DFT results

[MEAM (force field)] hcp titanium (remark: without LO-TO splitting): ω_max(Γ) = 257 cm-1